DFT results

crystal, space group, method, remark, ZrGe2–ZrSi2 mixing energy (Cmcm endmembers as reference) [meV per atom]
Zr2Si3Ge, Pm, DFT-r2SCAN, doubtful: it includes the strain energy of another functional's geometry, 4.227